Benchmark for YCu2Ge2 (I4/mmm)

Lattice constant c. Calculations give 10.19 Å with DFT-PBEsol and 10.25 Å with DFT-r2SCAN. In the lab it is 10.303 Å (CeAl2Ga2 type).

Lattice constant a. Calculations give 4.004 Å with DFT-PBEsol and 4.033 Å with DFT-r2SCAN. Experiment gives 4.035 Å (CeAl2Ga2 type).